r2SCAN+U gives RuCr2BaO6 [C2/m, monoclinic] (remark: the magnetic order is undecided) a maximum atomic magnetic moment μ_max of 2.40 μB, a saturation magnetization of 0.33 T and a FM stabilisation energy against the most favourable competing order of -40 meV per magnetic atom. HSE06+D3 gives Ti2SeS2 [C2/m, monoclinic] (remark: the magnetic order is undecided) a maximum atomic magnetic moment μ_max of 0.46 μB, a saturation magnetization of 0.01 T and a FM stabilisation energy against the most favourable competing order of -12 meV per magnetic atom. r2SCAN+U gives Mo2O5 (molybdenum(V) oxide) [Pmmn, orthorhombic] a maximum atomic magnetic moment μ_max of 0.40 μB, a saturation magnetization of 0.00 T and a FM stabilisation energy against the most favourable competing order of -121 meV per magnetic atom. r2SCAN+rVV10 predicts that GeIr2O7 [P21/c, monoclinic] has a maximum atomic magnetic moment μ_max of 0.28 μB and a FM stabilisation energy against the most favourable competing order of -20 meV per magnetic atom. r²SCAN gives CuIn2GeO6 [Pbca] a maximum atomic magnetic moment μ_max of 0.65 μB, a saturation magnetization of 0.00 T and a FM stabilisation energy against the most favourable competing order of -5 meV per magnetic atom. r²SCAN gives ScMnC2 [Amm2] (remark: the magnetic order is undecided) a maximum atomic magnetic moment μ_max of 2.27 μB, a saturation magnetization of 0.00 T, a magnitude of the spin polarization at the Fermi level of 0.00 % and a FM stabilisation energy against the most favourable competing order of -3 meV per magnetic atom. r²SCAN gives LiTmTa5 [P4mm] (remark: 4f moments left out; the magnetic order is undecided) a maximum atomic magnetic moment μ_max of 0.17 μB, a saturation magnetization of 0.03 T, a magnitude of the spin polarization at the Fermi level of 6 % and a FM stabilisation energy against the most favourable competing order of 1 meV per magnetic atom. r2SCAN+U predicts that AgMoPO4F2 [C2] has a maximum atomic magnetic moment μ_max of 1.06 μB, a saturation magnetization of 0.00 T and a FM stabilisation energy against the most favourable competing order of -1 meV per magnetic atom. r²SCAN gives NbAl2O5 [P63/mmc, hexagonal] a maximum atomic magnetic moment μ_max of 0.28 μB, a saturation magnetization of 0.01 T, a magnitude of the spin polarization at the Fermi level of 41 % and a FM stabilisation energy against the most favourable competing order of -20 meV per magnetic atom. r²SCAN predicts that Cu2VO5 [P-1] has a maximum atomic magnetic moment μ_max of 0.57 μB, a saturation magnetization of 0.00 T and a FM stabilisation energy against the most favourable competing order of -20 meV per magnetic atom. r²SCAN predicts that TiY2N2 [P21/m, monoclinic] has a maximum atomic magnetic moment μ_max of 0.15 μB, a saturation magnetization of 0.00 T and a magnitude of the spin polarization at the Fermi level of 0.00 %. r²SCAN gives Gd4KH3Br8 [P21/m, monoclinic] (remark: the magnetic order is undecided) a maximum atomic magnetic moment μ_max of 6.92 μB, a saturation magnetization of 0.00 T and a FM stabilisation energy against the most favourable competing order of -21 meV per magnetic atom. GGA-PBEsol gives In2CuNiCo2Ti2 [P4/nmm, tetragonal] (remark: the magnetic order is undecided) a maximum atomic magnetic moment μ_max of 0.87 μB, a saturation magnetization of 0.19 T, a magnitude of the spin polarization at the Fermi level of 26 % and a FM stabilisation energy against the most favourable competing order of 1 meV per magnetic atom. r2SCAN+U gives SnMnCu2O4 [P2/m, monoclinic] a maximum atomic magnetic moment μ_max of 4.25 μB, a saturation magnetization of 0.00 T and a FM stabilisation energy against the most favourable competing order of -5 meV per magnetic atom. r²SCAN predicts that Ru2ZrO6 [P63/mcm, hexagonal] has a maximum atomic magnetic moment μ_max of 1.09 μB, a saturation magnetization of 0.00 T and a FM stabilisation energy against the most favourable competing order of -17 meV per magnetic atom. r2SCAN+U+rVV10 predicts that MoFeCl6 [P-62m, hexagonal] has a maximum atomic magnetic moment μ_max of 4.03 μB, a saturation magnetization of 0.00 T and a FM stabilisation energy against the most favourable competing order of -94 meV per magnetic atom.